First-principles data

We ran rev-vdW-DF2 on the band of the O-C stretch of CH3 bonded to O (the higher in wavenumber of 2 such; 2 modes per cell) at the reacting site after the step Hf-O-H* + Ti(OMe)4 → Hf-O-Ti(OMe)3* + MeOH (earlier: HfCl4 binds at O-H and loses Cl as HCl, then H2O replaces the grafted group's Cl with OH, releasing HCl (three times)) on α-cristobalite SiO2(101) with 4.9 single silanols per nm² (1.6 nm² cell) (remark: such values missed their lab check in r2SCAN+rVV10; the product may have lower forms) and found that its intensity-weighted band centre (harmonic) is 1126 cm-1.
When the band of the bend of NH bonded to Ru and Si (the lower in wavenumber of 2 such; one mode per cell) at the reacting site after the step N-H* + RuCp2 → N-Ru(C5H5)* + CpH on β-Si₃N₄(0001) with NH₂ and NH coverages of 6.0 and 6.0 nm⁻² (1.5 nm² cell) is calculated with rev-vdW-DF2 (remark: such values missed their lab check in r2SCAN+rVV10; the product may have lower forms; less sure, as it couples to atoms that were held), the ω_harm is 701 cm-1.